Calculated properties

formula	system	method	remark	ΔH$_{rxn}$ at 298 K [kJ/mol]
gas-phase ligand exchange Ni(tmeda)Cl2 + SiH3N(CH3)2 → Ni(N(CH3)2)(tmeda)Cl + SiH3Cl	tmeda: tetramethylethylenediamine	PBE0-D3(BJ)//ωB97X-D3(BJ)	not checked against measurements	106.2
the gas-phase ligand exchange SnCl2 + SiH3N(CH3)2 → Sn(N(CH3)2)Cl + SiH3Cl	-	CCSD(T)//ωB97X-D3(BJ)	not checked against measurements	21.8